HSE predicts that SnTe₃ [Cmcm] (remark: doubtful: it includes the strain energy of another functional's geometry) has a ΔEf of -0.04 eV/atom. LDA gives MgSiCl₆ [R-3] (remark: doubtful: it includes the strain energy of another functional's geometry) a ΔEf of -1.57 eV/atom. GAM predicts that Hf₂CoCu₃Al₂ [P3m1] has a ΔEf of -0.15 eV/atom. vdW-DF-cx gives La₃RuSn [Pm-3m] a ΔEf of -0.40 eV/atom.